Simulation summary

Ta3Mo2 (R-3m), neutral molybdenum vacancy (V_Mo), periodic cell with 35 atoms / r²SCAN+D3(BJ) / electronic density of states near the Fermi level (within about 0.4 eV): 0.715 states/eV per atom
L12 ScIr3 (Pm-3m), neutral Sc-on-Ir antisite, 32-atom cell / DFT (PBEsol) / electronic density of states near the Fermi level (within about 0.4 eV): 0.904 states/eV per atom
KAu3Sn3 (Pmmn) / hybrid DFT (HSE06) / electronic density of states near the Fermi level (within about 0.4 eV): 0.294 states/eV per atom
SrCaAu2Sn2 (P-3m1) / DFT (r2SCAN) (remark: doubtful) / electronic density of states near the Fermi level (within about 0.4 eV): 0.357 states/eV per atom
Ca3MgIn12 (P4/mmm), neutral He interstitial, 32-atom cell / DFT (PBEsol) / electronic density of states near the Fermi level (within about 0.4 eV): 0.443 states/eV per atom
FeIr4ZnGa2 (P4/mmm) / DFT (PBEsol) (remark: doubtful: the average over energy may be far from the value at the Fermi level itself, and can even change the other way) / electronic density of states near the Fermi level (within about 0.4 eV): 0.406 states/eV per atom / spin polarisation of the electronic states near the Fermi level: -24.68 %
TaRhSi (Pnma) / r²SCAN+SOC (remark: doubtful: the average over energy may be far from the value at the Fermi level itself, and can even change the other way) / electronic density of states near the Fermi level (within about 0.4 eV): 0.301 states/eV per atom
EuPtSi (P213), neutral Pt-on-Eu antisite, 24-atom cell / DFT (r2SCAN) / electronic density of states near the Fermi level (within about 0.4 eV): 2.121 states/eV per atom / spin polarisation of the electronic states near the Fermi level: 85.64 % / total spin magnetic moment of the cell: 48.16 μB / largest single-site spin moment (m_max): 6.838 μB
Rb2NbBr2I4 (C2/m) / DFT (r2SCAN) / electronic density of states near the Fermi level (within about 0.4 eV): 0.751 states/eV per atom
BaMg2AgIn (I4mm) / hybrid DFT (HSE06) / electronic density of states near the Fermi level (within about 0.4 eV): 0.635 states/eV per atom / polycrystalline shear modulus in the Voigt-Reuss-Hill approximation: 12.24 GPa / VRH Young's modulus: 32.82 GPa / single-crystal elastic constant C11: 41.08 GPa / single-crystal elastic constant C12: 29.38 GPa / single-crystal elastic constant C13: 30.56 GPa
Mg3Cu8In (P3m1), calcium-on-magnesium substitution (Ca_Mg) (next to 12 Cu, 1 In and 3 Mg), substitution level 1/9 / BEEF-vdW / electronic density of states near the Fermi level (within about 0.4 eV): 0.368 states/eV per atom
Zr2Zn3 (P4/mbm) / vdW-DF2 / electronic density of states near the Fermi level (within about 0.4 eV): 0.547 states/eV per atom
Hf6Zr2CN7 (Pmmm) / AM05 / electronic density of states near the Fermi level (within about 0.4 eV): 0.278 states/eV per atom
Ag14GaSn (Amm2) / DFT (r2SCAN) / electronic density of states near the Fermi level (within about 0.4 eV): 0.271 states/eV per atom
Cu3Au-type MnPt3, tin-on-platinum substitution (Sn_Pt), substitution level 1/24 / hybrid DFT (HSE06) / electronic density of states near the Fermi level (within about 0.4 eV): 0.450 states/eV per atom / spin polarisation of the electronic states near the Fermi level: 5.29 % / total spin magnetic moment of the cell: 39.6 μB / largest single-site spin moment (m_max): 4.367 μB
La5Ir2Sb (Fmmm), neutral antimony vacancy (V_Sb), periodic cell with 32 atoms / DFT (PBEsol) / electronic density of states near the Fermi level (within about 0.4 eV): 0.951 states/eV per atom
Sr3Ag2Zn2P4 (P-3m1), Sb substituting for P (3-fold site), 1 in 12 / DFT (PBEsol) (remark: doubtful) / electronic density of states near the Fermi level (within about 0.4 eV): 0.134 states/eV per atom
Sr2PtNi3Ge4 (C222), zinc-on-nickel substitution (Zn_Ni) (4-fold site), substitution level 1/9 / DFT (PBEsol) / electronic density of states near the Fermi level (within about 0.4 eV): 0.528 states/eV per atom
Nb2Pt3S6Se4 (P3m1), neutral Pt-on-S antisite (site 3 of 6), 45-atom cell / HSE06+D3(BJ) / electronic density of states near the Fermi level (within about 0.4 eV): 0.258 states/eV per atom
HfPd2Cu (Pmmn) / DFT (PBEsol) / electronic density of states near the Fermi level (within about 0.4 eV): 0.408 states/eV per atom
V6RhCu (Pm-3), iron-on-rhodium substitution (Fe_Rh), substitution level 1/4 / r²SCAN+rVV10 / electronic density of states near the Fermi level (within about 0.4 eV): 0.957 states/eV per atom
Sc4FeTe (C2/c) / optPBE-vdW / electronic density of states near the Fermi level (within about 0.4 eV): 0.935 states/eV per atom
ordered Ta0.75Nb0.25Co2 (P-4m2), zirconium-on-tantalum substitution (Zr_Ta) (next to 12 Co and 4 Ta), substitution level 1/6 / DFT (PBEsol) / electronic density of states near the Fermi level (within about 0.4 eV): 1.405 states/eV per atom / spin polarisation of the electronic states near the Fermi level: -7.86 % / total spin magnetic moment of the cell: 3.738 μB / largest single-site spin moment (m_max): 0.262 μB
K2NaCdF6 (I4/m), neutral fluorine vacancy (V_F) (4-fold site), periodic cell with 30 atoms / hybrid DFT (HSE06) (remark: doubtful: the average over energy may be far from the value at the Fermi level itself, and can even change the other way) / electronic density of states near the Fermi level (within about 0.4 eV): 0.423 states/eV per atom
Pt2CuIn4 (R-3m), silver-on-platinum substitution (Ag_Pt), substitution level 1/8 / MS-PBEl / electronic density of states near the Fermi level (within about 0.4 eV): 0.427 states/eV per atom
Sr2N2I (C2/c), P substituting for N, 1 in 12 / DFT (r2SCAN) / electronic density of states near the Fermi level (within about 0.4 eV): 0.401 states/eV per atom
tantalum(III) nitride (P-62m), chromium-on-tantalum substitution (Cr_Ta) (6-fold site), 16.7% Cr substitution / DFT (LDA) / electronic density of states near the Fermi level (within about 0.4 eV): 0.382 states/eV per atom / spin polarisation of the electronic states near the Fermi level: 40.65 % / total spin magnetic moment of the cell: 0.925 μB / largest single-site spin moment (m_max): 0.945 μB
Sc3Zn4Si2 (P-62m) / DFT (LDA) / electronic density of states near the Fermi level (within about 0.4 eV): 0.370 states/eV per atom
TiMo (Pmmn), neutral titanium-on-molybdenum antisite defect (Ti_Mo) (8-fold site), periodic cell with 32 atoms / DFT (r2SCAN) / electronic density of states near the Fermi level (within about 0.4 eV): 1.003 states/eV per atom
Ca3Ni7B2 (C2/m), silver-on-nickel substitution (Ag_Ni) (12-fold site), substitution level 1/21 / DFT (r2SCAN) / electronic density of states near the Fermi level (within about 0.4 eV): 0.366 states/eV per atom
Nb2Ni3Si (R-3m) / SCAN / electronic density of states near the Fermi level (within about 0.4 eV): 1.167 states/eV per atom
Ti5Rh3 (P4/mmm), hafnium-on-titanium substitution (Hf_Ti) (site 1 of 3), substitution level 1/20 / DFT (r2SCAN) / electronic density of states near the Fermi level (within about 0.4 eV): 0.761 states/eV per atom